DFT results

formula, symmetry, case, method, remark, result
(11-20)-oriented K4ZnP2 surface, "R-3m, no. 166", 8.4 Å thick film, DFT (PBEsol), -, valence band maximum below the vacuum level 2.83 eV
tetragonal lanthanum carbide, -, "nitrogen dopant on a carbon site (N_C), 1-in-16 replacement", SevenNet-0 (machine-learned potential), -, substitutional energy -1.33 eV
ThRhSi3, I4mm, "(100) surface, 4.2 Å film", DFT (PBEsol), -, E_surf 1.51 J/m²
Hf2SiAs3, "P-4m2, no. 115", -, DFT (r2SCAN), -, "near-Fermi-level density of states (DOS, window half-width ≈ 0.4 eV) 0.277 states/eV per atom"
InGa2AlP4, R3m, "neutral Al interstitial, 32-atom cell", DFT (PBEsol), -, largest atomic shift in the host crystal 2.505 Å
(0001)-oriented 4H-germanium surface, -, "slab thickness 13.2 Å, H-passivated", hybrid DFT (HSE06), -, valence band maximum below the vacuum level 4.69 eV
ordered In0.5Al0.5As, "R3m, no. 160", "germanium dopant on an indium site (Ge_In), in-plane biaxial strain of -1.2%, (0001) orientation (pseudocubic {111}), 1-in-7 substitution", DFT (PBE), -, substitutional energy 0.93 eV
Ga5N2PSbAs, "Cm, no. 8", -, PW91, doubtful: it includes the strain energy of another functional's geometry, ΔHf -0.12 eV atom⁻¹